- amorphous SiO2 with a methylated surface, used as a model of SiOCH, having 2.8 Si-CH3 and 1.4 OH per square nanometer, reaction O-H* + Ru(PhEt)(Et-chd) → O-Ru(Et-chd)(PhEt·H)* (Ru(PhEt)(Et-chd) = (1-ethyl-1,4-cyclohexadiene)(ethylbenzene)ruthenium), 1.45 nm² supercell, gas pressure 10 Pa: transition-state theory on ωB97M-V//r2SCAN+rVV10 (remark: r2SCAN+rVV10 missed its lab check on sticking probabilities; a lower path may exist; one patch of a glass that a learned potential made; the slab may have a lower form; with estimated vibrations) log10 of the surface reaction rate constant relative to the adsorbed state, k in s⁻¹, T = 250 °C -4.4